Calculated properties

Task: estimate the DD-RSH-CAM with spin-orbit coupling result for Na2ZnGe2Se6 (I4/mcm, no. 140) (structure relaxed with r2SCAN+rVV10).
Answer: calculated smallest direct gap 2.96 eV